Simulation summary

Co in P6_3/mmc, hexagonal, cleavage fracture on a (0001) plane decorated with Ca_Co substitutional defects, Ca coverage 4.78 atoms nm⁻² or 1 per 4 primitive 1×1 cells, no net cell charge, cleavage through a 1.98 Å interlayer gap; RPBE on rescaled PBEsol geometries (remark: not checked against measurements); rigid ΔW_sep per Ca atom (doped minus pure crystal) -0.96 eV; peak tensile stress in unrelaxed cleavage, approximated by the stress at PBEsol's peak-stress opening 22.3 GPa; relative change in maximum cleavage stress compared with the pristine crystal, estimated at the PBEsol peak-stress separation -22.8 %